AlTiN2 (space group No. 141), C_i, most stable site, C takes a site of N and pushes that atom out, C next to 1 N, host N displaced off the lattice sites / r²SCAN / shortest C-N interatomic distance: 1.36 angstrom / C offset from the closest perfect-lattice N position (a vacancy): 0.62 angstrom